First-principles data

Crystal & Space group & System & Functional & Remark & Result & expt. \\
\hline
Ag7Al & Pmmm & - & GFN1-xTB (tight binding) & doubtful: it relaxed to a cell whose proportions differ from the given one's by over 8%; without LO-TO splitting & highest zone-center phonon 182 cm-1 & - \\
Fe$_3$MnNiPt & Pmm2, #25 & - & r2SCAN & - & magnetic moment 2.28 μB/atom & - \\
GaN$_2$Y & P3m1, #156 & at the lattice parameters of InGaN$_2$ & HSE06@PBE & - & calculated band gap 2.71 eV & - \\
ordered Sn$_{0.125}$Si$_{0.875}$ & I$\bar{4}$2m, #121 & - & GFN1-xTB (tight binding) & - & calculated band gap 0.00 eV & - \\
BaO$_6$ScSrTi & F$\bar{4}$3m, #216 & - & HSE06 & - & bulk modulus 157 GPa & - \\
chalcopyrite-type CuN$_2$P & - & (001) in-plane biaxial strain of +2.4% & HSEsol & - & calculated smallest direct gap 3.746 eV; median energy of the optical transitions 9.892 eV & - \\
HfMoS$_6$Sn & P3m1, #156 & - & rMS-RPBEl & - & density of states within about 0.2 eV of the Fermi level 0.190 states/eV per atom & - \\
BiClTe & P3m1, #156 & - & MACE-MPA-0+D3(BJ) (machine-learned potential) & - & shear modulus (Hill average) 11.16 GPa; Young's modulus (Hill average) 28.74 GPa; elastic constant C11 49.83 GPa; elastic constant C12 16.80 GPa; elastic constant C13 13.83 GPa; elastic constant C33 25.87 GPa & - \\
AuBa$_4$Cu$_2$ & P$\bar{1}$, #2 & C2/m ordering & HSE06 & - & calculated band gap 0.00 eV & - \\
C$_3$Si$_2$Sn$_7$ & P3m1, #156 & under 6 GPa & HSE06 & - & calculated band gap 0.00 eV & - \\
Al$_{12}$CoNi & P$\bar{1}$, #2 & - & HSE06 & - & calculated band gap 0.00 eV & - \\
ZnO & P3m1 & -1.2% uniaxial strain along [11-20] & DD-RSH-CAM & - & calculated smallest direct gap 3.227 eV; median energy of the optical transitions 11.36 eV & unstrained ZnO (wurtzite, P63mc): band gap 3.37 eV (bulk) \\
CuIr$_3$Si$_4$Zr$_2$ & P$\bar{4}$m2, #115 & (001) in-plane biaxial strain of +3% & optPBE-vdW & - & calculated band gap 0.00 eV & - \\
CoIn$_4$ & Ibam, #72 & - & PBEsol & - & formation energy 0.00 eV/atom & - \\
tetragonal YNbO4 & I41/a & at 2 GPa & r2SCAN & - & change in volume -1.385 % & - \\
Cd$_3$Hg$_2$SSe$_4$ & R3m, #160 & -1% [0001] uniaxial strain & MS-PBEl & - & volume 28.8 Å³/atom & - \\
BaO$_6$RuSb & P312, #149 & - & MS-B86bl & - & onset of strong absorption (10 per μm) 2.264 eV; reflectance at 589 nm 22.57 %; refractive index at 589 nm 2.787; extinction coefficient at 589 nm 0.240; refractive index at 193 nm 1.964; extinction coefficient at 193 nm 1.231 & - \\
Co$_2$CrMoTi$_4$ & P4/mmm, #123 & - & LDA & - & magnetic moment 0.00 μB/atom & - \\
BaCuCrF6 & C2 & - & PBEsol & doubtful & electron effective mass 4.08 m_e & - \\
Hg$_4$Se$_4$TeZn & Imm2, #44 & (001) in-plane biaxial strain of +1% & r2SCAN & - & lattice constant a 4.389 Å; lattice constant b 4.415 Å; lattice constant c 30.49 Å; density 7.372 g/cm³; mean distance to the nearest neighbour 2.649 Å; shortest distance from Hg to its first shell of neighbours 2.682 Å & - \\
Hg$_2$S$_7$Zn$_5$ & I$\bar{4}$m2, #119 & - & DD-r2SCANH+SOC & - & calculated band gap 2.09 eV & - \\
Hf$_4$N$_4$W & I4/m, #87 & - & HSE12s & - & calculated band gap 0.00 eV & - \\
discandium carbide & P$\bar{3}$m1, #164 & (0001) in-plane biaxial strain of -1.5% & rVV10 & - & volume 17.5 Å³/atom & - \\
AuPt$_3$Y$_2$ & P4mm, #99 & - & HSE12 & - & bulk modulus 123 GPa & - \\